First-principles data

## *CH2CHCO + *O → *CHCHCO + *OH on Ru(0001)
rev-vdW-DF2 results
remark: this method missed its lab check
activation barrier from reactants adsorbed at infinite separation: 1.48 eV

## *MoO(OH)Br2 + *H → *MoOBr2 + *H2O on Mo(321)
optB88-vdW//rev-vdW-DF2 results
remark: the same calculation in rev-vdW-DF2 missed its lab check; only an estimate, as no saddle converged; further bonds break past the saddle
activation barrier from reactants adsorbed at infinite separation: 1.41 eV